Computed values

At the DFT (LDA) level, a perovskite superlattice with SrTiO$_{3}$ and SrZrO$_{3}$ layered parallel to the (001) plane (2:2 cation layers per repeat, no external stress) (remark: not checked against measurements) shows an energy of formation from the perovskites, 0.5 SrTiO$_{3}$ + 0.5 SrZrO$_{3}$ of 71.2 meV per formula unit.